Calculated properties

P6422 TaSi2(0001) on P-6m2 InSe(0001) by r2SCAN+rVV10 with HSE06 band edges (remark: this method failed a lab check: a barrier's change between two metals on one substrate) => barrier height ΦBn -0.111 eV, barrier height ΦBp 1.21 eV
fcc Pd(110)/cubic CdTe(110) stack by r2SCAN+rVV10 => shortest distance across the interface 2.60 Å, interface dipole barrier 0.635 eV
Pnna BiTaO4(100) on Pnma SrCaSi(101) by r2SCAN+rVV10 with HSE06 band edges => ΔEv (BiTaO₄ relative to SrCaSi) -2.97 eV, ΔEc (BiTaO₄ relative to SrCaSi) 0.403 eV
ZrWSi (P4/nmm) by r2SCAN => heat of formation -0.58 eV per atom